lone NH₃ molecule on free-standing 2D h-BN with an 16-atom vacancy of four rings in a pyrene arrangement, the pore rim of 10 atoms each carrying one H, relaxed defect with distinct sides, one designated upper | r2SCAN+rVV10 | ZPE correction (permeation TS minus free-gas reference): 0.032 eV
low-cristobalite SiO₂(101) (single-silanol coverage: 4.9 nm⁻²), band of the bend of OH bonded to Si (mixed with the Si-O stretch of OH bonded to Si; the lower in wavenumber of 2 such; one mode per cell) at the reacting site before the step O-HfCl3* + iPrOH → O-HfCl2(OiPr)* + HCl (earlier: HfCl4 binds at O-H and loses Cl as HCl), lateral cell size 1.6 nm² | rev-vdW-DF2 (remark: not checked against measurements) | surface-normal component of the infrared intensity per cell: 88 km/mol
alpha-alumina (#167), N(O) center, spin state with total moment 1 μB for defect charge +4 and 0 μB for defect charge +3 | DD-r2SCAN (remark: it has rearranged away from the named sites; the same atoms are lower as another defect; an unsure charge correction) | configuration-coordinate difference ΔQ between the q = +4 and q = +3 equilibrium geometries: 1.95 amu^½ Å | maximum displacement of any atom between the q = +4 and q = +3 geometries: 0.24 angstrom
fluorinated β-Ga₂O₃(010) with 2.9 terminal and 8.7 bridging F per nm², Cl atom (in Cl3Hf; bonded to Hf, and to Ga of the surface) of reacted HfCl4 (split into Cl3Hf (on F and Ga) and Cl (on Ga)), at a coverage of 0.73/nm² | r2SCAN ΔSCF on r2SCAN+rVV10 geometries (remark: its lab check passed, but had no case like this; the surface is metastable, as it has a lower form; other products may be lower) | Cl 2p3/2 core ionization energy (relative to the vacuum level of the surface with no adsorbate, calibrated using one experimental peak): 205.80 eV
elementary step Si₃H₈* → SiH₃SiH₂SiH₂* + H* on NiSi(111) (Ni/Si termination, CH₂CHCH₂ precoverage 1.7 nm⁻²), simulation cell of 1.16 nm² in the surface plane | optB88-vdW//rev-vdW-DF2 (remark: the same calculation in rev-vdW-DF2 missed its lab check on clean surfaces' barriers; the saddle has no imaginary mode on a rigid slab; any barrier to entering the layer is left out; the saddle is mainly another motion than the bond's breaking) | apparent activation energy relative to the gas-phase reactant: -0.60 eV
hexagonal cadmium selenide (#186), wurtzite phase | GGA-PBEsol | length of lattice vector a: 4.302 angstrom | lattice constant c: 7.023 angstrom
hydroxylated (1̄11) surface of monoclinic HfO₂ with 2.3 terminal OH/nm² and 2.3 bridging OH/nm², band of the antisymmetric Mo-Cl stretch of Cl bonded to Hf and Mo (one mode per cell) at the reacting site after the step O-H* + MoOCl4 → O-MoOCl3* + HCl, lateral cell size 1.3 nm² | rev-vdW-DF2 (remark: other bonds also changed, which the equation doesn't show; the product may have lower forms) | average bond length for the stretching mode: 2.359 angstrom
fluorinated rutile SnO₂(110) slab with 9.3 surface F per nm², reaction Sn* + 4 F* + 3 CH3SH(g) → Sn vacancy + SnF(SCH3)3(g) + 3 HF(g) at a top Sn atom (originally bonded to 5 O and 1 F), lateral cell area of 1.29 nm² | rev-vdW-DF2//r2SCAN+rVV10 (remark: r2SCAN+rVV10 missed its lab check on which materials etch; sensitive to the slab's thickness) | overall reaction energy per atom removed: 3.99 eV
wurtzite aluminum nitride (#186), Sc(Al)-V(Al) complex, spin state with total moment 3 μB for defect charge 0 and 2 μB for defect charge -1 | r²SCAN (remark: the spin is unsure; such values missed their lab check) | PL band width W(0 K) for electron capture by the 0 state: 0.43 eV | photoluminescence linewidth at 0 K for recombination of a valence-band hole with the defect in charge state -1: 0.42 eV
individual Ge adatom on the (2×1) reconstruction of Si(100) with all dimer atoms singly H-terminated | GGA-PBEsol (remark: the same calculation in r2SCAN+rVV10 missed its lab check on barriers) | lowest-barrier direction's hop activation energy: 0.914 eV | activation energy for surface diffusion by hopping, second-lowest-barrier direction: 0.985 eV
amorphous indium zinc oxide with an atomic In:Zn ratio of 2:1, O atom (bonded to 3 In; 2.87 Å from the defect) at an O vacancy (charge +2; the missing O was bonded to 4 In and 1 Zn; nearest metals In at 2.3 Å, In at 2.3 Å, Zn at 2.4 Å, In at 2.4 Å and In at 2.5 Å) | HSE06 on r2SCAN geometries (remark: such values missed their lab check; a learned potential made the glass; the sign means little, as η is near 1) | ¹⁷O quadrupolar coupling constant C_Q: 6.31 MHz
6-layer MoS₂ slab in AbA CaC AbA BcB CaC AbA registry, anion positions in capital letters, lowest atomic plane first | r2SCAN+rVV10 (remark: not checked against measurements) | mean on-site electrostatic potential of layer 5 with respect to that of layer 4 (layers labeled from the bottom): -56.5 mV | net electron transfer from layer 4 to the overlying layer 5: 1.76 ×10¹² cm⁻² | mean on-site electrostatic potential of layer 6 with respect to that of layer 5 (layers labeled from the bottom): -62.3 mV | net electron transfer from layer 5 to the overlying layer 6: 1.77 ×10¹² cm⁻²
rhombohedral PZT 50/50 (#160), vanadium at the titanium position | r²SCAN | number of unpaired electrons (q = +1): 0.0 | number of unpaired electrons (q = 0): 1 | number of unpaired electrons (q = -1): 2 | number of unpaired electrons (q = -2): 3 | V local moment for q = 0 (PAW sphere): 0.97 μ_B | V local moment for q = -1 (PAW sphere): 1.76 μ_B
hexagonal zirconium diboride (#191), beryllium hopping between interstitial positions | PBEsol on r2SCAN geometries (remark: not checked against measurements; may not be converged with the cell's size) | dissolution energy of Be at the rate-limiting saddle point (reference: bulk beryllium): 7.04 eV
a-InGaZnO (In:Ga:Zn = 2:3:1), In atom (with a share of the trapped electrons; neighbours O at 2.14, 2.15, 2.18 and 2.19 Å; nearest metal Ga at 2.68 Å; 1.75 Å from the defect) at an O vacancy (charge 0; the missing O was bonded to 1 In and 2 Ga; nearest metals Ga at 1.6 Å, In at 1.7 Å, Ga at 2.2 Å, Zn at 2.9 Å and In at 3.1 Å) | LAK on r2SCAN geometries (remark: such values missed their lab check, which had only other elements; a learned potential made the glass) | ¹¹⁵In quadrupole coupling C_Q (eQV_zz/h): 219 MHz | asymmetry parameter η of the electric field gradient tensor: 0.83
SiH₃Cl* → SiH₃* + Cl* on the Si-terminated tetragonal MoSi₂(112) surface with 1.8 C₆H₆/nm² preadsorbed, simulation cell of 1.65 nm² in the surface plane | harmonic transition-state theory on optB88-vdW//rev-vdW-DF2 (remark: the same calculation in rev-vdW-DF2 missed its lab check on clean surfaces' barriers; an adsorbed state may be short-lived) | log10(k_rev/s⁻¹) at 300 °C, per site at unit coverages: -0.9
*CH₂CHCH₂ → *CH₂CHCH + *H over Rh(100) | rev-vdW-DF2 | C-H bond length in the transition state (breaking bond): 1.62 angstrom | transition-state imaginary-mode wavenumber with immobile slab atoms, sign dropped: 764 cm⁻¹ | net Bader charge of the adsorbate at the transition state: -0.25 e | ZPE correction to the forward barrier: -0.14 eV
bare Ir(111) surface, C atom (bonded to O and 2 C; one of 3 alike) of intact adsorbed Ir(acac)3, at a coverage of 0.63/nm² | r2SCAN ΔSCF on r2SCAN+rVV10 geometries (remark: not checked against measurements; a charge-transfer final state, so the main line may lie higher) | core-level C 1s binding-energy shift (relative to C bonded to O and 2 C in gaseous Ir(acac)3, after adding the adsorbate-free surface's work function): 0.16 eV | final-state (screening) part of the C 1s shift (relative to C bonded to O and 2 C in gaseous Ir(acac)3, after adding the adsorbate-free surface's work function): -1.91 eV
amorphous AlOF model, ligand transfer F* + BBr3 → Br* + BFBr2, which hands Br to a top Al atom (originally bonded to 4 F and 2 O), lateral cell area of 1.39 nm² | RPBE//r2SCAN+rVV10 (remark: not checked against measurements; includes a rearrangement after desorption; one site of one small amorphous model; the starting site has a lower form) | energy change on desorption of the gaseous product: -1.37 eV
hydrogen interstitial near the interface between orthorhombic HfO₂(100) and amorphous SiO₂, amorphous SiO₂ layer, 6.4 Å away from interface 1, bonded to 1 oxygen when the charge is +1 and to 1 silicon when it is -1 | HISS (remark: one site in one model; the H stays a proton, with its electrons on the stack's own atoms; its depth differs with its charge; the same calculation in HSE06 missed its lab check) | effective correlation energy U for defect charge q = 0: -0.95 eV
dissociation of adsorbed SiCl₃ into adsorbed SiCl₂ and Cl on the Si/Ti-terminated Ti₅Si₃(0001) surface | rev-vdW-DF2 (remark: not checked against measurements; the program warned about an electronic state) | energy change of the surface reaction, each species adsorbed on its own: -1.49 eV
a single Co adatom on Cu(100) with Ta in a quarter of its top layer | r2SCAN+rVV10 (remark: this method missed its lab check on metal adatoms; the adatom is metastable, as it's lower once it enters or rearranges the surface; the adatom is partly embedded, or the surface buckles under it; the added element's arrangement is assumed) | ΔE_ads from the free atom (negative = exothermic): -4.703 eV
Te on Si's site near the interface of pseudomorphic Si0.75Ge0.25 on Si(001), Δz = 2.0 Å into Si from interface 1, site with coordination 4 (all Si) | HSE06 (remark: one site in one model; this method missed its lab check) | ε(+2/+1) − E_VBM, Si₀.₇₅Ge₀.₂₅: 0.48 eV | E_C − E_t (+2/+1, Si₀.₇₅Ge₀.₂₅): 0.43 eV | (+2/+1) charge transition level above the Si VBM: 0.74 eV | (+2/+1) charge transition level below the CBM of Si: 0.38 eV | ε(+1/0) − E_VBM, Si₀.₇₅Ge₀.₂₅: 0.73 eV | E_C − E_t (+1/0, Si₀.₇₅Ge₀.₂₅): 0.18 eV
4H-SiC (P63mc), As on Si's site next to Sc on Si's site, 4H polytype, charge +1, spin 1/2, on the hexagonal site of Si and the quasi-cubic site of Si, about Cs symmetry, nucleus: C with 4 Si at 1.90 to 1.94 Å and 1 Sc at 2.89 Å, 3.18 Å from the atom with the most spin | r2SCAN on HSE06 geometries | net unpaired spin inside the atomic Voronoi polyhedron: 0.030 electrons